amorphous In-Ga-Zn oxide (In:Ga:Zn = 1:1:2), O atom (of those within 4 Å) whose 1s level changes most at an O vacancy holding two H (charge 0) | HSE06 on r2SCAN geometries (remark: such values missed their lab check; a learned potential made the glass; some sites include a lasting rearrangement of the glass) | average magnitude of C_Q = e²qQ/h for ¹⁷O across 5 sites 3.23 MHz | smallest absolute ¹⁷O quadrupole coupling constant C_Q among 5 sites 1.79 MHz | ¹⁷O NMR quadrupolar coupling magnitude abs(C_Q), highest of 5 sites 5.46 MHz | ¹⁷O C_Q magnitude std. dev. (1σ, 5 sites) 1.66 MHz